{"compound": "Tl2AgPuCl6", "space_group": "P21/c", "method": "r²SCAN+U", "size of the spin moment per plutonium atom with spin-orbit interaction included [μB]": 4.56, "total spin magnetic moment with spin-orbit coupling [μB per formula unit]": 4.86}
{"compound": "Yb(SeO₃)Cl", "space_group": "Pnma", "method": "DFT (r2SCAN)", "size of the spin moment per ytterbium atom with spin-orbit interaction included [μB]": 0.85}